Computed values

- Sr3Cu2O4Cl2 (I4/mmm): r2SCANh net spin moment 0.00 μ_B/atom
- In2 Se3 (P-3m1, #164): HSE06+D3 net spin moment 0.00 μ_B/atom
- Fe4 Ni1 O8 Zn1 (F-43m, #216): r2SCAN+U net spin moment 1.29 μ_B/atom; vs experimental value: Zn0.5Ni0.5Fe2O4 (alloy, spinel, Fd-3m): saturation moment per atom 0.714 μB (low temperature)
- O4 Sn1 Zn2 (R-3, #148): HSE net spin moment 0.00 μ_B/atom
- Cr1 F1 S1 (Pmmn, #59): r2SCAN+rVV10 (remark: the magnetic order is undecided) net spin moment 0.00 μ_B/atom
- Ir1 Mn1 O4 (I41md, #109): r²SCAN net spin moment 0.00 μ_B/atom
- Au1 Mg1 Sb1 (F-43m, #216): r²SCAN net spin moment 0.00 μ_B/atom
- Cu1 Ge1 P1 S1 (R3m, #160): r2SCAN+rVV10 net spin moment 0.00 μ_B/atom
- antiperovskite Mn3CuN (Pm-3m): r²SCAN (remark: the magnetic order is undecided) net spin moment 2.14 μ_B/atom
- ordered Hg0.75Cd0.25Te (P-43m, #215): HSEsol net spin moment 0.00 μ_B/atom
- Al7 Ni3 (Im-3m, #229): r²SCAN net spin moment 0.00 μ_B/atom
- InSe (Pnnm): r2SCAN+rVV10 net spin moment 0.00 μ_B/atom
- Al6 Mo1 Zr1 (P4/mmm, #123): r²SCAN net spin moment 0.00 μ_B/atom
- AlCrO3 (R-3): r2SCAN+U net spin moment 0.00 μ_B/atom
- P3 S1 Sc4 (Cmmm, #65): r2SCAN+rVV10 net spin moment 0.00 μ_B/atom
- Cu2 Se2 Te1 (C2/m, #12): GGA-PBEsol net spin moment 0.00 μ_B/atom